Simulation summary

transition-state theory on r2SCAN+rVV10 gives the reaction Mo(CO)6 → Mo(CO)5* + CO* at a full inhibitor layer of isopropanol (bound by iPrOH → C3H7O* + ½ H2; 3.9 per nm²), less one molecule per cell, on bare Mo(110) surface (1.54 nm² cell, gas at 10 Pa) (remark: not checked against measurements; from a constrained structure, not a true saddle; the inhibitors move aside, over an unknown barrier; with estimated vibrations) a log10 of the backward rate constant (s⁻¹) at 250 °C of 11.4 and a base-10 logarithm of the reactive sticking coefficient, 250 °C of 0.0. transition-state theory on HSE06-D3(BJ)//r2SCAN+rVV10 predicts that the reaction N-H* + Ru(EtCp)(dmpd) → N-Ru(EtCp)* + Hdmpd (Ru(EtCp)(dmpd) = (2,4-dimethylpentadienyl)(ethylcyclopentadienyl)ruthenium) at a full inhibitor layer of butanal (bound by butanal → C4H8O*; 0.9 per nm²) on amorphous Si3N4 with 4.3 NH2 and 4.3 NH per nm² (1.16 nm² cell, gas at 10 Pa) (remark: not checked against measurements; from a constrained structure, not a true saddle; its edge-sharing tetrahedra may be unusually reactive; one patch of a glass that a learned potential made; the slab has a lower form; with estimated vibrations) has a log10 of the backward rate constant (s⁻¹) at 250 °C of 6.2 and a base-10 logarithm of the reactive sticking coefficient, 250 °C of -11.1.